Task: estimate the PBEsol result for Mg2O3Zn (space group I4/mmm, #139) (+1.6% uniaxial strain along [001], other dimensions held).
Answer: energy difference ΔE with respect to the unstrained lattice 1.625 meV/atom and σ_uniaxial (tensile > 0) 4.108 GPa

Task: estimate the MACE-MPA-0 (machine-learned potential) result for Ca3O4Zn (space group Cmmm, #65) (-0.8% uniaxial strain along [001]).
Answer: energy difference ΔE with respect to the unstrained lattice 0.345 meV/atom and σ_uniaxial (tensile > 0) -1.079 GPa

Q: What does r2SCAN give for K3Na6As2P (space group Immm) (-3% biaxial strain in the (010) plane)?
A: The energy difference ΔE with respect to the unstrained lattice is 6.901 meV/atom and the mean biaxial stress (tension positive) is -1.595 GPa.

Task: estimate the SevenNet-0 (machine-learned potential) result for ordered Ba0.25Sr0.75O (space group Pm-3m, #221) (-1% biaxial strain in the (001) plane).
Answer: energy difference ΔE with respect to the unstrained lattice 1.801 meV/atom and mean biaxial stress (tension positive) -1.565 GPa